Simulation summary

## 4H-silicon carbide, interstitial H atom complexed with Ge at the Si position, 4H polytype, charge 0, spin 1/2, on the quasi-cubic site of Si, about Cs symmetry, nucleus: C with 4 Si at 1.89 to 1.91 Å and 1 H at 2.09 Å, 2.09 Å from the atom with the most spin
r2SCAN on HSE06 geometries results
remark: this charge is never the stable one; in a test radical the isotropic part was over 25% off the all-electron value
isotropic ¹³C hyperfine coupling a: 22.8 MHz
axial ¹³C hyperfine coupling b (A∥ = a + 2b): 4.98 MHz